DFT results

Task: estimate the r²SCAN result for Al3Ga2O8 (space group C2/m, No. 12).
Answer: density of states within about 0.4 eV of the Fermi energy 0.383 states/eV per atom

Q: What does r²SCAN give for As substituting for Si in Ta3Si2 (space group P4/mbm) (1 in 12)?
A: The density of states within about 0.4 eV of the Fermi energy is 0.506 states/eV per atom.

Task: estimate the mTASK result for AgIn3Ir2Y3 (space group P31m, No. 157).
Answer: density of states within about 0.4 eV of the Fermi energy 0.525 states/eV per atom

Task: estimate the PBEsol result for Cr at the Fe position in Cu3FeSe4 (space group P-43m, No. 215) (1 in every 4 substituted).
Answer: density of states within about 0.4 eV of the Fermi energy 0.406 states/eV per atom, DOS spin polarization near EF 66.70 %, total spin magnetic moment of the cell 10 Bohr magnetons and maximum spin magnetic moment on a single atom 2.695 Bohr magnetons

Q: What does PBEsol give for MnAu5In (space group P4/mmm)?
A: The density of states within about 0.4 eV of the Fermi energy is 0.445 states/eV per atom, the DOS spin polarization near EF is -24.42 % and the maximum spin magnetic moment on a single atom is 4.119 Bohr magnetons.

Task: estimate the r²SCAN+SOC result for Sb at the Nb position (next to 4 C and 2 N) in C2N2NbTi3 (space group Pm, No. 6) (1 in every 4 substituted).
Answer: density of states within about 0.4 eV of the Fermi energy 0.359 states/eV per atom

Task: estimate the r²SCAN+SOC result for Ru at the Ta position in alpha-tantalum hemicarbide (space group P-3m1, No. 164) (1 in every 18 substituted).
Answer: density of states within about 0.4 eV of the Fermi energy 0.304 states/eV per atom

Task: estimate the PBEsol+SOC result for HfMn3NbTi (space group I4/mmm, No. 139).
Answer: density of states within about 0.4 eV of the Fermi energy 0.928 states/eV per atom, maximum spin magnetic moment on a single atom 1.551 Bohr magnetons and largest magnitude of the atomic orbital moment μL 0.010 Bohr magnetons

Q: What does rVV10 give for Br at the S position (site 1 of 4) in ordered Hf0.5Zr0.5NbS4 (space group C2/m, No. 12) (1 in every 16 substituted)?
A: The density of states within about 0.4 eV of the Fermi energy is 0.324 states/eV per atom.

Q: What does HLE17 give for Al2CuRh3 (space group P4/mmm, No. 123)?
A: The density of states within about 0.4 eV of the Fermi energy is 0.451 states/eV per atom.

Task: estimate the OFR2 result for neutral antisite Y on the In sublattice (site 2 of 2) in In6LaY (space group P-6m2, No. 187) (supercell of 24 atoms).
Answer: density of states within about 0.4 eV of the Fermi energy 0.467 states/eV per atom

Q: What does OFR2 give for As at the Si position in Ir2Si (space group Pnma, No. 62) (1 in every 8 substituted)?
A: The density of states within about 0.4 eV of the Fermi energy is 0.513 states/eV per atom.